PdAu2Ag (P2/m) was studied in PET-OMAD-S (machine-learned potential), where its polycrystalline shear modulus in the Voigt-Reuss-Hill approximation equals 38.69 GPa and its VRH Young's modulus equals 107.3 GPa.
In2CS (R3m) was studied in PET-OMat-S (machine-learned potential), where its polycrystalline shear modulus in the Voigt-Reuss-Hill approximation equals 31.19 GPa, its VRH Young's modulus equals 80.23 GPa, its c11 equals 125.1 GPa, its c12 equals 45.00 GPa, its c13 equals 27.89 GPa and its c33 equals 113.9 GPa.
Within PBE+D3(BJ), Mg2ZnSi3N6 (Cm) is found to have a polycrystalline shear modulus in the Voigt-Reuss-Hill approximation of 87.13 GPa, a VRH Young's modulus of 222.2 GPa, a highest zone-center phonon frequency of the computed cell of 1036 cm-1 and an excess enthalpy over a mechanical mixture of R3m ZnSiN2 and R3m MgSiN2 of -9.537 meV atom⁻¹.
Within PET-MAD-S 1.6+D3(BJ) (machine-learned potential), GaAlSe3 (Cm) is found to have a polycrystalline shear modulus in the Voigt-Reuss-Hill approximation of 26.97 GPa, a VRH Young's modulus of 70.24 GPa, a Voigt-Reuss-Hill Poisson ratio ν_VRH of 0.302, a speed of sound (longitudinal, polycrystalline) of 4.363 km/s, a S-wave velocity of the polycrystalline material of 2.322 km/s and a θD from the mean sound velocity of 275.1 K.